Calculated properties

Task: estimate the r2SCAN result for Ba4Nb2WO12 (R-3m).
Answer: mass per unit volume 6.73 g/cm³, decomposition energy (negative if stable) 16 meV atom⁻¹ and atomisation energy per atom 6.41 eV atom⁻¹

Task: estimate the r2SCAN result for Hf3TiN (C2/m).
Answer: mass per unit volume 11.35 g/cm³, decomposition energy (negative if stable) 54 meV atom⁻¹, atomisation energy per atom 6.53 eV atom⁻¹ and density of states at the Fermi level 0.47 per eV per atom

Task: estimate the r2SCAN result for Na2ZnGeS4 (I-4).
Answer: mass per unit volume 2.85 g/cm³, decomposition energy (negative if stable) 10 meV atom⁻¹ and atomisation energy per atom 3.39 eV atom⁻¹

Task: estimate the r2SCAN result for UMn2Ge2 (I4/mmm).
Answer: mass per unit volume 8.97 g/cm³, decomposition energy (negative if stable) -83 meV atom⁻¹, atomisation energy per atom 4.34 eV atom⁻¹ and density of states at the Fermi level 0.67 per eV per atom

Q: What does r2SCAN give for CrMoO4 (Cmmm)?
A: The mass per unit volume is 5.65 g/cm³, the decomposition energy (negative if stable) is 17 meV atom⁻¹ and the atomisation energy per atom is 5.66 eV atom⁻¹.

Task: estimate the B3LYP result for Cd15SnSe16 (Im-3m).
Answer: mass per unit volume 6.50 g/cm³ and decomposition energy (negative if stable) 223 meV atom⁻¹

Q: What does r2SCAN give for YMgAl (P-62m)?
A: The mass per unit volume is 3.28 g/cm³, the decomposition energy (negative if stable) is -19 meV atom⁻¹, the atomisation energy per atom is 3.51 eV atom⁻¹ and the density of states at the Fermi level is 0.16 per eV per atom.

Q: What does r2SCAN+rVV10 give for Ba3SbI3 (I4132)?
A: The mass per unit volume is 4.44 g/cm³, the decomposition energy (negative if stable) is 20 meV atom⁻¹ and the atomisation energy per atom is 3.81 eV atom⁻¹.

Q: What does r2SCAN give for trinickel boride (Pnma)?
A: The mass per unit volume is 8.48 g/cm³, the atomisation energy per atom is 5.28 eV atom⁻¹ and the density of states at the Fermi level is 0.65 per eV per atom.
Experimentally, it has a density of 8.17 g/cm³ (298 K).

Task: estimate the r2SCAN result for Sc4Fe3Ga16 (P4/mmm).
Answer: mass per unit volume 6.48 g/cm³, decomposition energy (negative if stable) 20 meV atom⁻¹, atomisation energy per atom 3.67 eV atom⁻¹ and density of states at the Fermi level 0.33 per eV per atom

Q: What does r2SCAN give for ZrGa (I41/amd)?
A: The mass per unit volume is 6.96 g/cm³, the decomposition energy (negative if stable) is -53 meV atom⁻¹, the atomisation energy per atom is 4.99 eV atom⁻¹ and the density of states at the Fermi level is 0.47 per eV per atom.

Task: estimate the r2SCAN+rVV10 result for Ba6YO7 (R-3).
Answer: mass per unit volume 6.22 g/cm³, decomposition energy (negative if stable) 17 meV atom⁻¹, atomisation energy per atom 5.61 eV atom⁻¹ and density of states at the Fermi level 0.17 per eV per atom

Task: estimate the r2SCAN result for MgZrBi (P4/nmm).
Answer: mass per unit volume 7.36 g/cm³, decomposition energy (negative if stable) -98 meV atom⁻¹, atomisation energy per atom 3.66 eV atom⁻¹ and density of states at the Fermi level 0.24 per eV per atom

Q: What does r2SCAN give for ScIr6Si4 (P-6m2)?
A: The mass per unit volume is 13.75 g/cm³, the decomposition energy (negative if stable) is 8 meV atom⁻¹, the atomisation energy per atom is 6.81 eV atom⁻¹ and the density of states at the Fermi level is 0.27 per eV per atom.

Q: What does r2SCAN+U give for MnAl7W8O32 (Cm)?
A: The mass per unit volume is 7.69 g/cm³ and the decomposition energy (negative if stable) is 24 meV atom⁻¹.

Task: estimate the r2SCAN+rVV10 result for Sn4Se4Br (I4/m).
Answer: mass per unit volume 5.59 g/cm³, decomposition energy (negative if stable) 58 meV atom⁻¹, atomisation energy per atom 3.38 eV atom⁻¹ and density of states at the Fermi level 0.29 per eV per atom

Task: estimate the r2SCAN result for Nb2In (I4/mmm).
Answer: mass per unit volume 8.59 g/cm³, decomposition energy (negative if stable) 43 meV atom⁻¹, atomisation energy per atom 5.14 eV atom⁻¹ and density of states at the Fermi level 0.68 per eV per atom

Task: estimate the r2SCAN result for L12 Fe3Ni (Pm-3m).
Answer: mass per unit volume 8.06 g/cm³, decomposition energy (negative if stable) 85 meV atom⁻¹, atomisation energy per atom 4.64 eV atom⁻¹ and density of states at the Fermi level 0.97 per eV per atom

Q: What does r2SCAN give for ZrTi (Pmma)?
A: The mass per unit volume is 5.67 g/cm³, the atomisation energy per atom is 5.14 eV atom⁻¹ and the density of states at the Fermi level is 0.905 per eV per atom.

Q: What does r2SCAN give for Cu5Ge2 (Cmcm)?
A: The mass per unit volume is 8.29 g/cm³, the decomposition energy (negative if stable) is 73 meV atom⁻¹, the atomisation energy per atom is 3.82 eV atom⁻¹ and the density of states at the Fermi level is 0.34 per eV per atom.

Task: estimate the r2SCAN+rVV10 result for Tb(SeO3)Br (Pnma).
Answer: mass per unit volume 5.32 g/cm³ and decomposition energy (negative if stable) -24 meV atom⁻¹

Q: What does r2SCAN give for ThNbC2 (R-3m)?
A: The mass per unit volume is 9.95 g/cm³, the decomposition energy (negative if stable) is 121 meV atom⁻¹, the atomisation energy per atom is 7.32 eV atom⁻¹ and the density of states at the Fermi level is 0.36 per eV per atom.

Task: estimate the r2SCAN+rVV10 result for ordered In0.25Ga0.75N (Cm).
Answer: mass per unit volume 6.42 g/cm³, decomposition energy (negative if stable) 54 meV atom⁻¹ and atomisation energy per atom 4.38 eV atom⁻¹

Q: What does r2SCAN give for Hf2Co2Zn (P4/mbm)?
A: The mass per unit volume is 11.42 g/cm³, the decomposition energy (negative if stable) is 116 meV atom⁻¹, the atomisation energy per atom is 4.96 eV atom⁻¹ and the density of states at the Fermi level is 0.56 per eV per atom.

Q: What does r2SCAN give for Nb5Sb4 (I4/m)?
A: The mass per unit volume is 8.18 g/cm³, the decomposition energy (negative if stable) is -24 meV atom⁻¹, the atomisation energy per atom is 5.07 eV atom⁻¹ and the density of states at the Fermi level is 0.46 per eV per atom.
Experiment gives it a density of 8.17 g/cm³.

Q: What does r2SCAN give for Sc3HfO6 (P21/m)?
A: The mass per unit volume is 6.19 g/cm³, the decomposition energy (negative if stable) is 99 meV atom⁻¹, the atomisation energy per atom is 7.20 eV atom⁻¹ and the density of states at the Fermi level is 0.08 per eV per atom.

Task: estimate the r2SCAN+rVV10 result for BaLaSn (I4/mmm).
Answer: mass per unit volume 5.52 g/cm³, decomposition energy (negative if stable) 41 meV atom⁻¹, atomisation energy per atom 4.04 eV atom⁻¹ and density of states at the Fermi level 0.52 per eV per atom

Q: What does r2SCAN give for La6Ir2Cu (P-31m)?
A: The mass per unit volume is 6.92 g/cm³, the decomposition energy (negative if stable) is 84 meV atom⁻¹, the atomisation energy per atom is 5.06 eV atom⁻¹ and the density of states at the Fermi level is 1.05 per eV per atom.

Task: estimate the r2SCAN+rVV10 result for TiTc2Sb (Fm-3m).
Answer: mass per unit volume 9.79 g/cm³, decomposition energy (negative if stable) -70 meV atom⁻¹, atomisation energy per atom 5.68 eV atom⁻¹ and density of states at the Fermi level 0.50 per eV per atom

Q: What does r2SCAN+rVV10 give for La4Sn3 (I-43d)?
A: The mass per unit volume is 6.45 g/cm³, the decomposition energy (negative if stable) is -20 meV atom⁻¹, the atomisation energy per atom is 4.84 eV atom⁻¹ and the density of states at the Fermi level is 0.05 per eV per atom.

Q: What does r2SCAN+rVV10 give for Na2Pb3Br8 (C2/m)?
A: The mass per unit volume is 4.97 g/cm³, the decomposition energy (negative if stable) is 49 meV atom⁻¹ and the atomisation energy per atom is 3.04 eV atom⁻¹.

Q: What does r2SCAN give for Ag2BeSiS4 (I-4)?
A: The mass per unit volume is 4.14 g/cm³, the decomposition energy (negative if stable) is -3 meV atom⁻¹ and the atomisation energy per atom is 3.90 eV atom⁻¹.